First-principles data

According to optB86b-vdW, orthorhombic Ti2CoRuPt2Cu2 (Pmmm) (1 + 1 superlattice) (remark: doubtful) has a N(E) within ~0.4 eV of EF of 0.487 states/eV per atom.